We ran HSE06 (relaxed in HSE06) on an O vacancy holding one H in amorphous In-Zn oxide (In:Zn = 1:1) (mean over sites) (remark: a learned potential made the glass; not checked against measurements; only 9 of 21 sites gave a value; in r2SCAN it would probably ionise first at some sites) and found that its easiest single-hop barrier for hydrogen migration among the metal cations, charge state +1 is 1.39 eV.
We ran HSE06 on H interstitial in low-density amorphous InGaZnO4 (5.53 g/cm³) (average over 5 sites with 2 In and 1 Zn in the first cation shell of the hydroxyl O) (remark: a learned potential made the glass; not checked against measurements) and found that its lowest single-hop oxygen-to-oxygen proton migration barrier, charge +1 is 0.83 eV.
When an O vacancy in amorphous Ga2O3 (mean over sites) is calculated with HSE06 (relaxed in HSE06) (remark: a learned potential made the glass; not checked against measurements; in r2SCAN it would probably ionise first at most sites; a larger cell would probably lower r2SCAN's barrier at most sites), the minimum single-hop barrier for vacancy migration, q = 0 is 1.91 eV.
When H_i defect in amorphous In-Ga-Zn oxide, cation ratio In:Ga:Zn = 4:1:1 (average over 6 sites with 2 In and 1 Zn in the first cation shell of the hydroxyl O) is calculated with HSE06 (remark: a learned potential made the glass; not checked against measurements), the lowest single-hop oxygen-to-oxygen proton migration barrier, charge +1 is 0.67 eV.
When interstitial H in amorphous In-Ga-Zn oxide (In:Ga:Zn = 2:1:3) (mean over sites) is calculated with r2SCAN (remark: a learned potential made the glass; not checked against measurements; in r2SCAN it would probably ionise first at some sites), the easiest single-hop barrier for hydrogen migration among the metal cations, charge state -1 is 0.75 eV.
When H_i defect in amorphous In-Ga-Zn oxide, cation ratio In:Ga:Zn = 2:1:2 (mean over 6 sites with 1 In and 1 Zn nearby) is calculated with HSE06 (remark: a learned potential made the glass; not checked against measurements; in r2SCAN it would probably ionise first at some sites), the easiest single-hop barrier for hydrogen migration among the metal cations, charge state -1 is 0.81 eV.
We ran HISS on O vacancy in amorphous In–Ga–O with a cation ratio In:Ga of 1:1 (avg. over sites) (remark: a learned potential made the glass; not checked against measurements) and found that its minimum single-hop barrier for vacancy migration, q = +2 is 0.84 eV.